Computed values

Crystal  Symmetry  System  Functional  Result  experiment
hexagonal Cu2Co3Th  P6/mmm, no. 191  double counting: fixed, kelvin: 600  PBEsol+DMFT at 600 K with a fixed double counting  magnetic-ion share of the DMFT DOS at the gap edge where that share is smaller (0 if gapless or if a wide band sets the gap) 0.0 %  -
orthorhombic lanthanum triiodide  Cmcm, no. 63  -  r2SCAN meta-GGA  crystal density 5.20 g/cm3; energy relative to competing phases -176 meV/atom; cohesive energy 3.70 eV atom⁻¹  density = 5.6 g/cm³ (orthorhombic, 298 K), cohesive energy = 3.67 eV per atom (heats of formation)
hexagonal BiCo2Te  P-6m2, no. 187  double counting: fixed, kelvin: 600  PBEsol+DMFT at 600 K with a fixed double counting, paramagnetic  DMFT spectral gap in the paramagnetic state 0.0 eV; mass enhancement m*/m from DFT+DMFT 2.1; DMFT electronic specific heat coefficient per formula unit 32.4 mJ/(mol K²); largest PM-state long-lived site magnetic moment along one axis calculated with DMFT 0.7 μB; largest unscreened (instantaneous) local moment along one axis within DMFT 1.53 μB  -
orthorhombic TiRhLiO4  Pmn2_1, no. 31  treated as non-magnetic  r2SCAN meta-GGA  crystal density 5.12 g/cm3; cohesive energy 5.49 eV atom⁻¹  TiRhLiO4 (spinel, Fd-3m): density = 4.94 g/cm³ (X-ray)